Simulation summary

[HSE06 ΔSCF] nitrided SiO2 on the polar faces of 4H-SiC, N atom (bonded to 1 H at 1.03 Å and 3 Si at 1.87 to 1.96 Å; bonded to the added H; 0.9 Å into the 4H-SiC from the interface at the C face (000-1) of 4H-SiC) at interstitial H (charge +1; 0.1 Å into the amorphous SiO2 from the interface at the C face (000-1) of 4H-SiC) in a stack (remark: atoms' shifts narrowly missed their lab check; one small model of the interface): defect-induced shift in the N 1s binding energy of the same atom = 2.66 eV
[PBEsol on r2SCAN geometries] reconstructed OH-terminated amorphous InGaZnO₄ surface with 5.2 HF/nm² added, recoil ejection of Zn(OH2) from the surface, kick along the outward normal to the group Zn(OH2) as a whole, which has 2 Zn-O and 2 Zn-F bonds to the surface and whose Zn lies 2.09 Å below the highest atom, 1.16 nm² cell at 0 K (remark: not checked against measurements; a learned potential made the glass): unrelaxed binding energy of Zn(OH₂) (cost of removal as a neutral unit, all atoms fixed) = 9.56 eV
[B3LYP-D4/C-PCM] reaction intermediate for oxidation of the Si-Si bond in SiH(SiH₃)₂-SiH₃ (silicon cluster) by aqueous HO₂⁻, no further explicit waters, etchant at 1 mol/L, multistep oxidation; at this point: adduct: Si(central)–Si(leaving) bond length = 2.358 Å, Si–O bond distance (new bond) = 1.860 Å, angle of the new bond relative to the bond to the leaving group = 87 °
[transition-state theory on rev-vdW-DF2//r2SCAN+rVV10] α-cristobalite SiO₂(101) at a hydroxyl coverage of 4.9 nm⁻² (one OH per silanol Si), reaction O-SiH(NMe2)2* + H2O → O-Si(NMe2)2(OH)* + H2 (co-reactant's ligand exchange; following O-H* + SiH(NMe2)3 → O-SiH(NMe2)2* + HNMe2; the grafted Si is bonded to one O of the surface), 1.63 nm² cell (remark: r2SCAN+rVV10 missed its lab check on barriers; a higher saddle may lie on the way): log10 of the number of barrier crossings per second per free site from the gas at 1 Torr and 100 °C = -11.1, log10 of the number of barrier crossings per second per free site from the gas at 1 Torr and 200 °C = -8.5, log10 of the number of barrier crossings per second per free site from the gas at 1 Torr and 300 °C = -6.8, log10 of the number of barrier crossings per second per free site from the gas at 1 Torr and 400 °C = -5.6, common logarithm of the rate coefficient in s⁻¹ for reaction from the adsorbed state at T = 100 °C = -8.1, common logarithm of the rate coefficient in s⁻¹ for reaction from the adsorbed state at T = 200 °C = -3.9
[r2SCAN] rhodium silicide (RhSi) (Pnma), Ge diffusion by exchange with a vacancy, on Si's site, paired with a vacancy of Si, axes b < a < c (remark: not checked against measurements): impurity–vacancy binding energy (positive if attractive) = 0.10 eV
[r2SCAN on r2SCAN+rVV10 geometries] clean AlN(101̄0), C atom (in C2H6N; bonded to 3 H and N; one of 2 alike) of reacted Ta(NMe2)5 (split into C8H24N4Ta (on Al and N) and C2H6N (on Al)), coverage 0.59 per nm² (remark: other products may be lower): Bader atomic charge q(C) in the electronic ground state = 0.31 e, Bader charge on C in the core-hole state, including the charge of the hole = -0.77 e, screening electrons gained by the adsorbate with the core hole (Bader count, which overstates charge transfer) = 0.16, max–min spread in initial-state C 1s chemical shifts among like atoms = 0.07 eV
[r2SCAN+rVV10 on rev-vdW-DF2 geometries] bare Ir(111), ordered monolayer of the phosphonic acid C18H39O3P (R-PO(OH)2 → RPO3* + H2, R = octadecyl), 3.93 molecules per nm², 1 per cell (remark: this kind of calculation missed its lab check; such changes were mostly too negative): ΔΦ = -1.63 eV
[HSE06 ΔSCF on r2SCAN+rVV10 geometries] clean anatase-TiO₂(101) slab, C atom (bonded to 3 H and C; one of 2 alike) of intact adsorbed AlMe2(OiPr), coverage 0.86 per nm² (remark: not checked against measurements): C 1s binding energy shift relative to C bonded to 3 H and C in gas-phase AlMe2(OiPr) = -0.53 eV
[HSE06-D3(BJ) on r2SCAN+rVV10 geometries] a parallel bilayer of MgBr2 on SnSe2 midway between AbC AbC and AbC BcA stacking, sites lettered from the bottom, anions in capitals, strained to a common lattice (remark: not checked against measurements): potential step (top vacuum minus bottom vacuum) = 82.8 mV
[r2SCAN+rVV10] single Mn adatom on single-layer WSe₂ with its in-plane lattice constant expanded by 3% in both directions (remark: may depend on the cell and k-mesh): d_min(adatom–Se) at the saddle point of the lowest-energy hopping path = 2.63 Å, Δz from the clean surface's topmost atom, at the saddle point of the hop with the lowest activation energy = 1.94 Å, Bader partial charge at the lowest-barrier hop's transition state = 0.69 e, absolute Hirshfeld spin moment of the adatom at the saddle point of the easiest hop = 5.47 μB
[RPBE] Mg diffusion along the Rh(111)/N-terminated TiN(111) coincidence interface, matched at 16:13 surface cells, rotated by 13.9°, TiN strained by -0.4% and -0.4% (remark: the same calculation in r2SCAN missed its lab check; an idealized interface): relative energy of substitutional Mg, referenced to the most stable Mg state there = 0.00 eV, energy of the Mg–vacancy pair on the Rh lattice sites above the Mg ground-state configuration there = 0.31 eV
[DD-PBE0 on r2SCAN geometries] La_i in amorphous WO₃, Fermi level at mid-gap (remark: not checked against measurements; a learned potential made the glass): charge state with the lowest formation energy = 3 e
[HSE06 on r2SCAN+rVV10 geometries] single quintuple layer of GaInTe₃ in the α-In₂Se₃ type with Te-Ga-Te-In-Te atomic sheets from the bottom, the polar form is the one with its fourfold metal below, in the reversed form with its fourfold metal above, on the polar form's lattice (remark: not checked against measurements; the reversed form is unstable): calculated energy band gap = 0.85 eV
[RPBE] Al diffusion along the Ir(111)/N-terminated TiN(111) coincidence interface, matched at 16:13 surface cells, rotated by 13.9°, TiN strained by 0.8% and 0.8% (remark: the same calculation in r2SCAN missed its lab check; an idealized interface): activation energy for diffusion along [1̄01] (including any defect formation energy) = 1.60 eV, activation energy for diffusion along [12̄1] (including any defect formation energy) = 1.60 eV, activation energy in the easiest direction minus the bulk value = -2.25 eV, E_a,gb(min) − E_a,bulk + ΔE_seg = -3.02 eV
[r2SCAN] amorphous 2:3:1 indium-gallium-zinc oxide, Ga atom (neighbours O at 1.84, 1.84 and 1.86 Å; H at 1.67 Å; nearest metal Ga at 3.01 Å; 1.67 Å from the defect) at interstitial H (charge -1; as H on metal; nearest metals Ga at 1.7 Å, Zn at 1.7 Å, Ga at 2.5 Å, In at 3.5 Å and In at 3.6 Å) (remark: not checked against measurements; a learned potential made the glass; usually not the lowest form at this charge; includes a lasting rearrangement of the glass; without the cell's charged background, about 0.2 eV higher per unit of positive charge; with the core hole its sign may differ): initial-state Ga 1s core-level binding energy shift relative to the Ga average in the defect-free film = 0.29 eV, defect-induced initial-state shift in the Ga 1s binding energy of the same atom = 0.22 eV
[r2SCAN] one additional Y atom in an amorphous SiOₓ network with x = 1.5, charge +1, mean over cells (remark: the glass is a bond-switching model): net magnetic moment (spin) before the hop = 0.0 μB, nearest-neighbor distance of Y in the initial state of migration = 2.04 Å, initial-state strain energy of the glass matrix for migration = 7.49 eV
[r2SCAN] rutile GeO2 (P42/mnm), N on O's site next to a vacancy of O, charge +4, C1 but nearly Cs symmetry, local vibrational mode: the 2nd highest of 2, mainly a stretch of Ge-N (remark: its lab check passed, but had no case like this): vibrational frequency in the harmonic approximation = 974 cm^-1, harmonic vibrational frequency with the defect's ¹⁴N replaced by ¹⁵N = 947 cm^-1
[HSE06 (partly with r2SCAN force constants) + T-matrix] zinc oxide (ZnO), P(Zn) defect, charge +3 (remark: not checked against measurements; the defect's scattering is probably a little low; a charged defect's resonance can depend on the cell's size): first (lowest) phonon-scattering resonance frequency, from phase shifts, whether sharp or broad = 1.9 THz
[harmonic transition-state theory on rev-vdW-DF2] Al(CH₃)_ads + H_ads → Al_ads + CH₄_ads on the (100) surface of rhodium (remark: this method missed its lab check on barriers): log10 of the forward rate coefficient in s⁻¹ per surface site at 200 °C, for unit coverages of the reactants = -2.3, log10 of the forward rate coefficient in s⁻¹ per surface site at 300 °C, for unit coverages of the reactants = 0.3, log10 of the forward rate coefficient in s⁻¹ per surface site at 400 °C, for unit coverages of the reactants = 2.1, log10 of the reverse rate constant in s⁻¹ at 300 °C, per site at unit coverages = 2.7
[B3LYP-D4/C-PCM] HO₂⁻-mediated cleavage of the Si-N bond of the silicon nitride cluster model Si(NHSiH₃)₂(NH₂)-NHSiH₃ in water, the O-O bond of HO₂⁻ staying intact, 3 further explicit waters, etchant at 1 mol/L, associative path (remark: this method missed its lab check; ωB97M-V's Si-N barriers are far below those from measured etch rates): Gibbs free energy rise ΔG (25 °C, between the two barrier-defining points of ωB97M-V) = 67.8 kJ/mol
[r2SCAN] interstitial oxygen near the interface between amorphous HfO₂ and the underlying amorphous InGaZnO₄, 0.7 Å into the amorphous InGaZnO4 from interface 1, bonded to 1 In + 1 O at charge +1, bonded to 1 Ga + 1 In + 1 Zn at charge -2 (remark: one site in one model; the defect moves or rebonds away from this site; its depth differs with its charge; the same calculation in HSE06 missed its lab check): defect effective U parameter centered on charge state 0 = 1.23 eV
[r2SCAN] amorphous oxide of In and Zn in the atomic ratio 1:5, O atom (bonded to 1 In and 2 Zn; 3.12 Å from the defect) at an O vacancy holding one H (charge +1; as H on metal; the missing O was bonded to 1 In and 3 Zn; nearest metals In at 2.0 Å, Zn at 2.1 Å, Zn at 2.3 Å, Zn at 3.1 Å and Zn at 3.2 Å) (remark: such values missed their lab check; a learned potential made the glass): ¹⁷O C_Q = 4.12 MHz, electric field gradient asymmetry parameter = 0.55
[PBEsol on r2SCAN geometries] V2AlC (P63/mmc), Zr migration by the vacancy mechanism, on Al's site, paired with a vacancy of Al (remark: not checked against measurements; an upper bound; activation energies built on it missed their lab check): in-plane migration barrier, (001) plane = 0.83 eV, maximum saddle-point energy of the dopant-moving jumps, with the lowest dopant–vacancy pair as zero = 0.66 eV
[r2SCAN] hafnium nitride (HfN) (Fm3̄m), free-standing (111) slab, 0.65 nm thick,, 5 atomic layers, both faces Hf-terminated, 300 K, current along [10-1] (remark: not checked against measurements; magnetic here, unlike the bulk, perhaps spuriously): ballistic conductance per unit width G/W = 4.48 G₀/nm, ballistic conductance normalised to cross-sectional area = 0.534 ×10¹⁵ S/m², ballistic conductance per unit area normalised by its bulk value = 0.463, bulk-normalized conductivity (CRTA, same τ as bulk) = 0.177, majority-spin fraction of the ballistic conductance = 28 %
[r2SCAN] amorphous oxide of Ga and Zn in the atomic ratio 1:1, Zn atom (bonded to 4 O and 1 H; to 4 O without the defect; 1.79 Å from the defect) at an O vacancy holding one H (charge +1; as H on metal; the missing O was bonded to 1 Ga and 3 Zn; nearest metals Zn at 2.0 Å, Zn at 2.0 Å, Ga at 2.1 Å, Zn at 2.1 Å and Ga at 3.2 Å) (remark: not checked against measurements; a learned potential made the glass; without the cell's charged background, about 0.2 eV higher per unit of positive charge; with the core hole its sign may differ): initial-state Zn 1s core-level binding energy shift relative to the Zn average in the defect-free film = 0.19 eV, defect-induced initial-state shift in the Zn 1s binding energy of the same atom = 0.28 eV
[harmonic transition-state theory on r2SCAN+rVV10//rev-vdW-DF2] elementary step Ru(CH₂C(CH)CH₂)(CO)₃* → Ru(CO)₃* + CH₂C(CH)CH₂* over Al–Ru-terminated RuAl(110) (remark: the same calculation in rev-vdW-DF2 missed its lab check on barriers; a ligand is bound by another atom than usual; the barrier may be far too high, as the path may not begin at the reactant's lowest pose; the slab's lower magnetic state isn't used): log10 k_fwd (s⁻¹) at 200 °C = 5.4, log10 k_fwd (s⁻¹) at 300 °C = 6.8, log10 k_fwd (s⁻¹) at 400 °C = 7.7
[r2SCAN on HSE06 geometries] monoclinic hafnium oxide (P2₁/c), Zr(Hf)-Nᵢ complex, charge +2, spin 1/2, about C1 symmetry, nucleus: O with 3 Hf at 2.08 to 2.26 Å and 1 Zr at 2.20 Å, 2.42 Å from the atom with the most spin: eQV_zz/h at the ¹⁷O nucleus = -1.12 MHz, Voronoi spin population of the atom = 0.021 electrons
[PBEsol on HSE06 geometries] α-Al2O3 (R-3c), Cl on O's site next to La on Al's site, charge 0, spin 1/2, about C1 symmetry, nucleus: Cl with 3 Al at 2.13 to 2.25 Å and 1 La at 2.61 Å, part of the defect, 2.61 Å from the atom with the most spin (remark: this charge is never the stable one; the isotropic part lacks core polarization; in a test radical the isotropic part was over 25% off the all-electron value): a_iso(³⁵Cl) = 11.2 MHz, axial part b of the chlorine-35 hyperfine interaction (where A∥ = a + 2b) = -0.40 MHz
[r2SCAN+rVV10//rev-vdW-DF2] Si₃H₈ surface species on the silicon termination of C54-TiSi₂(111) with CH₃ preadsorbed at an areal density of 10.3 nm⁻², 1.36 nm² cell (remark: the same calculation in rev-vdW-DF2 missed its lab check on clean surfaces; the surface itself rearranges; it may split as it lands; the layer has a lower arrangement that the search missed; may include a further rebuilding of the surface): chemisorption or physisorption energy (negative if bound) = -0.44 eV
[rev-vdW-DF2] MoSSe homobilayer with atomic sequence Se-Mo-S-S-Mo-Se from the bottom, stacked midway between AbA BcB and AbA CaC, under a vertical pressure of 8 GPa, sites lettered from the bottom, anions in capitals (remark: not checked against measurements; sensitive to the choice of valence shells): GSFE (enthalpy) w.r.t. AbA BcB stacking = 62.12 meV per unit cell, interlayer distance between facing atomic planes = 2.587 Å
[LAK on r2SCAN geometries] amorphous 10:1:1 indium-gallium-zinc oxide, In atom (bonded to 5 O at 2.01 to 2.33 Å), defect-free, quenched sample 6 (remark: such values missed their lab check, which had only other elements; a learned potential made the glass): C_Q (e²qQ/h) of ¹¹⁵In = -436 MHz
[HSE06] β-gallium oxide (C2/m), Be(Ga)-F(O) complex, in its lowest form at each charge (remark: not checked against measurements): trap level E_t − E_v (+1/0) = 0.48 eV, pressure coefficient of the (+1/0) transition level relative to the valence band maximum = -8 meV/GPa, shift per unit pressure of the (+1/0) trap depth measured from the conduction band edge, E_C − E_T = 54 meV/GPa